Simulation summary

According to DFT-PBE, Ga_Si (site 1 of 3) in 6H-SiC [P63mc] (16.7% Ga) (remark: doubtful) has a mean distance from the doped site to its 4 nearest neighbours of 2.020 Å and a change in volume per atom of 3.263 %.
According to DFT-r2SCAN, Ge_Si in Ag2ZnSiO4 [Pc] (1 in 4) (remark: doubtful: two programs disagree under PBEsol) has a mean distance from the doped site to its 4 nearest neighbours of 1.763 Å.